## Hf2 Nd2 O5 S2 [I4/mmm]
r²SCAN results
effective hole mass parallel to the ab plane: 0.47 m_0

## Ba2 Ca2 O1 Sb2 [I4/mmm]
r2SCAN+rVV10 results
effective hole mass parallel to the ab plane: 0.19 m_0
effective hole mass along the crystallographic c axis: 2.6 m_0

## B3 Ba3 Fe1 O9 [R-3]
r2SCAN+U results
effective hole mass parallel to the ab plane: 12 m_0
effective hole mass along the crystallographic c axis: 7.1 m_0

## silver tantalum vanadium selenide Ag2TaV2Se6 [C2/m]
r²SCAN results
hole mass along the b-axis: 1.8 m_0
hole effective mass along a direction 13° from [10−1]: 1.8 m_0
hole effective mass along a direction 11° from [101]: 2.1 m_0

## rubidium lanthanum yttrium selenide Rb2LaYSe4 [P2/m]
r2SCAN+rVV10 results
hole eff. mass (3° from a): 0.61 m_0
hole mass along the b-axis: 0.75 m_0
hole mass 3° off the ab-plane normal: 3.4 m_0

## gold scandium oxide AuScO2 [P6_3/mmc]
r²SCAN results
effective hole mass parallel to the ab plane: 0.51 m_0
effective hole mass along the crystallographic c axis: 3.7 m_0

## CaSeBr [C2/m]
r2SCAN+rVV10 results
effective hole mass along the crystallographic c axis: 0.53 m_0
hole effective mass perpendicular to the bc plane: 1.9 m_0

## C6H15BrN3NaO3 [P31c]
r2SCAN+rVV10 results
effective hole mass parallel to the ab plane: 14 m_0
effective hole mass along the crystallographic c axis: 26 m_0

## CsErCdSe3 [Cmcm]
r2SCAN+rVV10 results
hole effective mass along the a axis: 0.33 m_0
effective hole mass along the crystallographic c axis: 1.4 m_0
hole mass along the b-axis: 4.1 m_0

## Ba1 H2 I1 [Amm2]
r2SCAN+rVV10 results
effective hole mass along the crystallographic c axis: 0.73 m_0
hole effective mass along the a axis: 2.3 m_0
hole mass along the b-axis: 2.8 m_0

## C1 S3 Tl2 [C2/c]
r2SCAN+rVV10 results
hole mass 18° off the ab-plane normal: 1.1 m_0
hole mass along the b-axis: 1.2 m_0
hole eff. mass (18° from a): 2.2 m_0

## C18H16ClN3O2 [P-1]
r2SCAN+rVV10 results
hole mass 5° off the c-axis: 2.5 m_0
hole eff. mass (6° from a): 13 m_0

## C24H26Cr [P-1]
r2SCAN+rVV10 results
hole effective mass along a direction 3° from [11−1]: 6.7 m_0

## AgInS2 [Pna21]
r²SCAN results
hole effective mass along the a axis: 0.63 m_0
hole mass along the b-axis: 1.9 m_0
effective hole mass along the crystallographic c axis: 1.9 m_0

## Li4TiF7 [Imm2]
r2SCAN+U results
effective hole mass along the crystallographic c axis: 38 m_0

## As1 Ca4 Cl1 Te2 [P2/m]
r2SCAN+rVV10 results
hole mass along the b-axis: 0.44 m_0
hole effective mass along a direction 5° from [101]: 0.48 m_0
hole effective mass along a direction 5° from [10−1]: 1.3 m_0